compound, symmetry, system, functional, remark, result
"initially bare GaN(10-10), after adsorbing 8.1 H per nm²", -, 0.99 nm² cell, r2SCAN+rVV10, from a provisional projection, "initial mean ICOHP of intact N–Ga backbonds, surface N later bonded to 1 added H -7.05 eV; final-state average ICOHP of the unbroken back bonds to Ga of surface N atoms having 1 added H neighbours -5.51 eV"
the reaction Ir(EtCp)(chd)* + H* → Ir(chd)* + EtCpH* on Ir(100), -, "EtCpH: 1-ethylcyclopentadiene, chd: 1,3-cyclohexadiene", harmonic transition-state theory on optB88-vdW//rev-vdW-DF2, "the same calculation in rev-vdW-DF2 missed its lab check on barriers; an adsorbed state has a lower form, perhaps behind a barrier; only an estimate, as no saddle converged", "log10 of the forward rate constant in s⁻¹ at 200 °C, per site at unit coverages 10.0; log10 of the forward rate constant in s⁻¹ at 300 °C, per site at unit coverages 10.3; log10 of the forward rate constant in s⁻¹ at 400 °C, per site at unit coverages 10.5"
the reaction CHC* → C2* + H* on Ru(0001) precovered with 11.8 F per nm², -, 1.02 nm² cell, harmonic transition-state theory on optB88-vdW//rev-vdW-DF2, "the same calculation in rev-vdW-DF2 missed its lab check on clean surfaces' barriers; the layer rearranges into a higher form than its reference, and a lower one may exist", "log₁₀(k_−1/s⁻¹), reverse step, per site with θ = 1 for each reacting adsorbate, T = 300 °C 8.3"
"a-Si3N4 surface (4.3 NH2 nm⁻², 4.3 NH nm⁻²)", -, "band of the symmetric N-C stretch of CH3 bonded to N (mixed with the rock of CH3 bonded to N; the higher in wavenumber of 2 such; 2 modes per cell) at the reacting site after the step N-H* + Hf(NMe2)4 → N-Hf(NMe2)3* + HNMe2, computational cell 1.2 nm² in area", r2SCAN+rVV10, "not checked against measurements; one small patch, and a learned potential made the glass; the product may have lower forms", infrared band strength per cell for out-of-plane polarisation 37 km/mol
rutile (TiO2), -, "Mn at the Ti position, charge +1, spin 2, about C1 symmetry, nucleus: O with 1 Mn at 1.96 Å and 2 Ti at 2.19 Å, 1.96 Å from the atom with the most spin", DFT-HSE06, "a lower, rearranged state exists", ¹⁷O A_iso -12.4 MHz; anisotropic ¹⁷O hyperfine coupling constant b (A∥ = a + 2b) -32.2 MHz; e²qQ/h for ¹⁷O -12.8 MHz; asymmetry parameter η 0.46; ∫(ρ↑ − ρ↓) dV over the atom's Voronoi cell 0.854 electrons; integrated s spin density inside the atomic PAW sphere 0.012 electrons
"SiH3(NMe2) adsorbed on AlN(10-10), with one OH on each top Al and one H on each top N", -, "not dissociated, surface concentration 1.08E14 cm-2", r2SCAN+rVV10, "the surface is metastable, as it has a lower form", "Bader charge on the adsorbate (net, positive for electron loss) 0.04 e; vacuum level shift ΔE_vac due to adsorption -0.32 eV"
In-Ga-O in the amorphous phase (In:Ga at. ratio 1:2), -, "O atom (bonded to 1 In and 2 Ga; 3.42 Å from the defect) at interstitial H (charge -1; as H on metal; nearest metals In at 1.8 Å, Ga at 2.3 Å, Ga at 2.5 Å, In at 3.0 Å and In at 3.1 Å)", HSE06 on r2SCAN geometries, such values missed their lab check; a learned potential made the glass; usually not the lowest form at this charge, NQCC C_Q for ¹⁷O 6.06 MHz
adsorbed H atom on the Si-terminated (011) surface of IrSi (cell axes b < a < c) carrying 15.3 preadsorbed Si per nm², -, slab area 1.57 × 10⁻¹⁴ cm² per cell, RPBE//rev-vdW-DF2, the same calculation in rev-vdW-DF2 missed its lab check on clean surfaces; the surface itself rearranges; the layer is metastable, E_f [reference species: H2(g)] -0.68 eV; adsorption energy relative to that on the clean surface (positive = destabilized) -0.45 eV
amorphous Ga2O3, -, "Ga atom (bonded to 4 O; 3.34 Å from the defect) at an O vacancy (charge 0; the missing O was bonded to 3 Ga; nearest metals Ga at 1.4 Å, Ga at 1.8 Å, Ga at 2.2 Å, Ga at 2.8 Å and Ga at 3.0 Å)", DFT-r2SCAN, not checked against measurements; a learned potential made the glass; with the core hole its sign may differ, "ΔE_B(Ga 1s, initial state) with respect to the pristine-film Ga average 0.37 eV; initial-state contribution to the Ga 1s binding energy shift, referenced to the same atom with no defect present 0.26 eV"
Au at the bcc Mo Σ11 (332)[1-10] symmetric tilt boundary, -, "most open Mo substitutional site, solute coverage 1/0.93 nm⁻²", DFT-r2SCAN, this method missed its lab check, segregation energy from substitutional solution in bulk molybdenum (negative when the solute is bound) -0.97 eV
(101) face of α-cristobalite (SiO2) bearing 4.9 single silanols (≡Si–OH) per square nanometre, -, "reaction O-Ti(OtBu)3* + H2O → O-Ti(OH)(OtBu)2* + tBuOH (co-reactant's ligand exchange; following O-H* + Ti(OtBu)4 → O-Ti(OtBu)3* + tBuOH; the grafted Ti is bonded to one O of the surface), simulation box cross-sectional area: 1.63 nm2", transition-state theory on HSE06-D3(BJ)//r2SCAN+rVV10, r2SCAN+rVV10 missed its lab check on barriers; a higher saddle may lie on the way; the products lie above the transition state, common logarithm of the rate coefficient in s⁻¹ for reaction from the adsorbed state at T = 300 °C 6.5; common logarithm of the rate coefficient in s⁻¹ for reaction from the adsorbed state at T = 400 °C 7.3
otherwise bare GaAs(110), -, "reaction CH3* → CH2* + H* (decomposition of an adsorbed fragment; the group's H moves to a surface Ga atom that is two bonds from its site, and its C atom bonds to a surface As atom that is bonded to its site) at two bonded surface atoms (Ga-CH3 and As-H), slab model with a 1.35 nm² lateral cell", r2SCAN+rVV10, not checked against measurements, "reaction energy, E(products) − E(reactants) 1.27 eV"
Co, Fm-3m, "free-standing 0.87 nm diameter [110] nanowire, 14 atoms per repeat, 300 K, current along the wire", r2SCAN on rescaled PBEsol geometries, not checked against measurements; a lower magnetic state may have been missed, Sharvin conductance at a Fermi-level offset of -0.2 eV 10.0 G₀; Sharvin conductance at a Fermi-level offset of -0.1 eV 10.5 G₀; Sharvin conductance at a Fermi-level offset of +0.1 eV 10.2 G₀; Sharvin conductance at a Fermi-level offset of +0.2 eV 10.1 G₀
"aqueous conversion of [Zr(HPO4)(OH)(H2O)4]⁺ (pentagonal bipyramidal, singlet, ligand bound by 2 phosphoryl O, protonated at phosphoryl O) to [Zr(HPO4)(OH)(H2O)5]⁺ (dodecahedral, singlet, ligand bound by 2 phosphoryl O, protonated at phosphoryl O)", -, "balanced by liquid water; ligand, in any protonation state: phosphate", PBE0-D3(BJ)/SMD//B3LYP-D4 with no outer waters, not checked against measurements, "standard Gibbs energy change (ΔG°, 25 °C) 23.8 kJ mol⁻¹"
one N2 molecule on suspended monolayer hexagonal BN with a 13-atom hole of the three rings around one B whose 9 rim atoms are each passivated by one H, -, at the vdW adsorption minimum, HSE06-D3(BJ) on r2SCAN+rVV10 geometries, -, theoretical E_gap(Γ) for a sheet supercell of 92 atoms 4.66 eV
H–Si(100)(2×1) with one Si–H bond per dimer atom, -, "V atom (in C6H18N3V; bonded to 3 N, and to Si of the surface) of the adsorbed product of the step Si-H* + V(NMe2)4 → Si-V(NMe2)3* + HNMe2, 0.85 nm⁻² coverage", HSE06 ΔSCF on r2SCAN+rVV10 geometries, not checked against measurements; the product may have lower forms; about the mean of a spin-split line; less sure for a transition metal in a compound, V 2p3/2 core-electron binding energy shift (ΔCEBE) from V attached to O and 3 Cl in gaseous VOCl3 -6.47 eV
bilayer of SnSSe (S-Sn-Se from the bottom) on ZrSe2 in AbC BaC stacking, -, "sites labeled bottom to top, uppercase for anions and lowercase for cations, strained to the same lattice parameter", HSE06-D3(BJ) on r2SCAN+rVV10 geometries, "not checked against measurements; sensitive to the layer spacing, which this method didn't relax", stacking energy ΔE_stack relative to the AbC AcB registry 14.64 meV per unit cell
amorphous In-Ga-Zn oxide (In:Ga:Zn = 2:3:1), -, "In atom (bonded to 6 O at 2.17 to 2.28 Å), defect-free, quenched sample 8", LAK on r2SCAN geometries, "such values missed their lab check, which had only other elements; a learned potential made the glass; the sign means little, as η is near 1", ¹¹⁵In quadrupolar coupling constant C_Q -82 MHz
"bare NiSi(010), in the setting Pnma, whose b is the shortest axis", -, "O atom (bonded to C; O-C 1.14 Å; one of 3 alike) of intact adsorbed dicobalt hexacarbonyl tert-butylacetylene, coverage 0.44 per nm²", PBEsol ΔSCF on r2SCAN+rVV10 geometries, "its lab check passed, but had no case like this; the thin slab distorts; the surface is metastable, as it has a lower form; partly dissociated, with a bond stretched by over 18%; a bond of the surface opens; a charge-transfer final state, so the main line may lie higher", "O 1s BE (vs. E_F, one-point calibration to experiment) 532.79 eV"
a free-standing (010) film of 6 cation layers cut from polar orthorhombic (Pmn21) HfO2, -, "indexed on a 3.4 × 5.1 × 3.8 Å cell, with 1 H2O taken up on each face per 26 Å² cell", HSE06 on r2SCAN+rVV10 geometries, not checked against measurements; sensitive to the arrangement of H; the k-mesh can miss a band edge, ionization energy averaged over both surfaces 7.50 eV; electron affinity E_vac − E_C (avg. of both sides) 1.56 eV; theoretical bandgap energy (counting any surface states) 5.92 eV
polar o-ZrO2 co-doped on the cation sublattice with La (6.25%) and Ta (6.25%), -, "uniform cation-plane-crossing switching path through Pbcm (oxygen crosses), (001) film, ε_biax = +2%, one quasirandom Zr28La2Ta2O64 cell", r2SCAN+rVV10, not checked against measurements, "polarization switching barrier 137.1 meV per formula unit; ΔE(reversed − initial), same dopant site occupancy -0.9 meV per formula unit; P_s = ΔP/2 along the c axis 72.0 μC/cm²"
near-interface Si dangling-bond defect in HfO2/Si(001) (three Si neighbors) after substitution of B for the undercoordinated atom, -, "0.7 Å from the bottom HfO2/Si(001) interface (interface 2), on the Si side", DFT-r2SCAN, one site in one model; not checked against measurements, passivation reaction energy (negative if exothermic) exchanging atoms with α-rhombohedral B and Si (Fermi level at mid-gap of Si) 1.14 eV
"niobium-doped GeO2 in the rutile (P42/mnm) structure (Nb on 6.25% of Ge sites, 2.2×10²¹ Nb atoms per cm³)", -, "periodically doped with neutral impurities, r2SCAN cell parameters from before doping, excluding SOC", TASK on r2SCAN geometries, not checked against measurements, host-core-aligned shift of the valence band maximum (VBM) with doping -0.041 eV; unfolded weight at the valence band edge E_v 99 %; Nb contribution to the valence band maximum 0.1 %; valence-band-edge spin splitting ΔE_v (minority − majority) -0.008 eV; doping-induced conduction band edge shift (aligned at the host cores) 0.292 eV; CBM spectral weight 90 %
monoclinic ZrO2, P21/c, "Sr on Zr's site, net spin 1 μB at charge +1 and 0 μB at charge 0", DFT-r2SCAN, "the same atoms are lower as another defect; the host also self-traps holes; from an extrapolated curve; such barriers missed their lab check, and real ones can be far lower", "classical hole-capture energy barrier from the crossing of the configuration-coordinate curves, initial charge 0 0.16 eV; Marcus barrier for valence-band hole capture by the 0 charge state 0.18 eV"
gas-phase reaction BBrI2 + HI → BI3 + HBr, -, -, transition-state theory with Eckart tunneling on ωB97M-V//ωB97X-D3(BJ), this method missed its lab check on rates, "log10 per-collision reaction probability (HPL, 100 °C) -17.3; log10 per-collision reaction probability (HPL, 200 °C) -14.6; log10 per-collision reaction probability (HPL, 300 °C) -12.7; log10 per-collision reaction probability (HPL, 400 °C) -11.4"
P63mc phase of ZnO incorporating 2.6×10²¹ Bi atoms per cm³ in place of 6.25% of its Zn atoms, -, "periodically doped with neutral impurities, r2SCAN cell parameters from before doping, excluding SOC", LAK on r2SCAN geometries, not checked against measurements, "mean position of the Bi p level within the conduction band, referenced to E_v 4.15 eV; bottom of the Bi p level in the conduction band (above the valence band edge) 3.54 eV; upper edge of the Bi p band in the conduction band, relative to the VBM 4.99 eV; electron occupancy of the resonant Bi p level in the conduction band 0.0 %; share on Bi of the Bi p level in the conduction band 36 %"
the reaction SiH3N(CH3)2* → N(CH3)2* + SiH3* on Si-terminated MnP-type RhSi(011) (axes b < a < c) precovered with 12.6 Si per nm², -, 1.58 nm² cell, RPBE//rev-vdW-DF2, the surface itself rearranges; the search may have missed a lower arrangement of the layer; DFT didn't follow the whole path; it binds differently on the clean surface, "transition-state energy relative to that on the clean surface, both referenced to the gas phase 0.67 eV"
Al(CH3)F2/D0_23-ZrAl3(110) (Al-terminated), -, -, rev-vdW-DF2, -, "nearest-neighbour distance from adsorbate Al to surface Al 2.85 Å; d_min(Al–Zr), adsorbate Al to surface Zr 2.98 Å; d_min(F–Al), adsorbate F to surface Al 1.87 Å; intra-adsorbate Al–C bond length 1.96 Å; intra-adsorbate C–H bond length 1.10 Å; intra-adsorbate Al–F bond length 1.86 Å"
amorphous In2O3, -, "In atom (bonded to 5 O; 3.38 Å from the defect) at an O vacancy (charge 0; the missing O was bonded to 3 In; nearest metals In at 1.9 Å, In at 2.0 Å, In at 2.3 Å, In at 2.5 Å and In at 3.4 Å)", DFT-r2SCAN, "such values missed their lab check, which had only other elements; a learned potential made the glass; it may ionize in a larger cell; includes a lasting rearrangement of the glass", ¹¹⁵In quadrupolar coupling constant C_Q -206 MHz; electric field gradient asymmetry parameter 0.71
ZnF2 (110) surface, -, "ligand transfer F* + SiCl(CH3)3 → Cl* + SiF(CH3)3, which hands Cl to a top Zn atom (originally bonded to 5 F), periodic surface cell, 1.65 nm² in area", r2SCAN+rVV10, -, "r(Cl-Zn) at the TS, bond formed 2.31 Å; r(Si-F) at the TS, bond formed 2.20 Å; silicon-chlorine distance in the transition-state geometry, for the bond that breaks 2.42 Å; lower bound on the magnitude of the transition-state imaginary frequency 138 cm⁻¹"
"Al(CH3)3(ads) → Al(CH3)2(ads) + CH3(ads) on Al3Ta(110) (Al termination, Cl precoverage 8.6 nm⁻²)", -, slab area 1.4 × 10⁻¹⁴ cm² per cell, optB88-vdW//rev-vdW-DF2, "the same calculation in rev-vdW-DF2 missed its lab check on clean surfaces' barriers; the surface itself rearranges; the layer rearranges into a lower form than its reference; the layer has a lower arrangement that the search missed; counts from the reactant's rearranged layer; the top may be too high, as its layer is in a higher form than the reactant's; may include a further rebuilding of the surface; only an estimate, as no saddle converged", activation energy from the adsorbed reactant 0.84 eV
amorphous phase of In-Ga-Zn-O with 2:1:3 cation stoichiometry, -, "Zn atom (bonded to 4 O; 3.50 Å from the defect) at an O vacancy holding one H (charge -1; as H on metal; the missing O was bonded to 2 In and 1 Ga; nearest metals In at 1.9 Å, Ga at 1.9 Å, In at 2.4 Å, Zn at 2.6 Å and Zn at 3.3 Å)", DFT-r2SCAN, "such values missed their lab check; a learned potential made the glass; it may ionize in a larger cell; metals trap two of the electrons, and in HSE06 such forms are almost never as stable as charge +1; the sign means little, as η is near 1", ⁶⁷Zn NMR quadrupolar coupling parameter C_Q -22.4 MHz; electric field gradient asymmetry parameter 1